Computed values

crystal & system & functional & remark & ground-state partial charge on Mg from Bader analysis [e] & q_Bader(Mg) with the core hole (hole charge included) [e] \\
\hline
bare MgO (100) substrate & surface Mg atom (bonded to 5 O; 2.2 Å below the adsorbate-free surface's top heavy atom) beside intact adsorbed ZrCp(NMe2)3, coverage 0.71 per nm² & r²SCAN on r²SCAN+rVV10 geometries & a bond of the surface opens & 1.66 & 2.25 \\